When Mg2InSbO6 (space group R3, rhombohedral) is calculated with Boltzmann equation in r2SCAN, the ratio of coherence conductivity κc to total lattice thermal conductivity κL at 300 K (BTE with the r2SCAN functional) is 2.00 %, the κL,max/κL,min at 300 K (r2SCAN, BTE) is 1.10, the minimum over directions of the lattice thermal conductivity κl at 300 K from r2SCAN Boltzmann transport is 11.20 W m⁻¹ K⁻¹, the average relative linewidth ⟨Γ/ω⟩ at 300 K from the r2SCAN phonon Boltzmann equation is 1.20 %, the directionally averaged lattice thermal conductivity κL at 300 K from the r2SCAN phonon BTE is 11.57 W m⁻¹ K⁻¹ and the isotropically averaged lattice contribution to the thermal conductivity for a crystallite size of 20 nm at 300 K (DFT, r2SCAN) is 3.32 W m⁻¹ K⁻¹.
When SrPtSi (space group P-6m2) is calculated with r2SCAN, the mass density is 7.37 g/cm^3, the formation energy with respect to competing phases is 130 meV per atom, the cohesive energy of the solid is 5.01 eV per atom and the DOS at EF is 0.70 per eV per atom.
When Sc4AsTe3 (space group P-3m1) is calculated with r2SCAN+rVV10, the E_form is -1.46 eV per atom.
We ran r2SCAN on Fe2SiSe4 (space group Pnma) and found that its E_form is -0.39 eV per atom.